{"formula": "ordered Mg₀.₅Zn₀.₅O", "sg": "P3m1, no. 156", "case": "(0001) in-plane biaxial strain of +1.5%", "xc": "DFT (PBEsol)", "lowest optical phonon at the zone centre (negative if imaginary) [cm⁻¹]": 134.7, "mean electronic relative permittivity": 3.844}